Crystal & Method & Remark & Reaction energy (each species adsorbed separately) [eV] \\
\hline
reaction Al(C2H5)(EtCp)* → Al(C2H5)* + (EtCp)* on Al-terminated NiAl(100) & RPBE//rev-vdW-DF2 & this method puts whole depositions too far uphill; an adsorbate's ring lies on the surface, and has nearly left its metal & -1.52 \\